Computed values

According to rSCAN, CoNi3Si2 in P-6m2 has a computed band gap of 0.00 eV.